{"compound": "orthorhombic ordered W0.5Mo0.5", "space_group": "Cmmm", "system": "shear strain of +1.5% between the [100] and [001] directions", "method": "PBEsol", "mean distance to the nearest neighbour [Å]": 2.699, "shortest distance from W to its first shell of neighbours [Å]": 2.699, "longest distance from W to its first shell of neighbours [Å]": 2.737}
{"compound": "monoclinic AgNaO4", "space_group": "P2/m", "system": "lattice parameters set to NaLiO4 values", "method": "PBEsol", "mean distance to the nearest neighbour [Å]": 1.629, "mean distance from the Ag site to its 6 nearest neighbours [Å]": 2.155}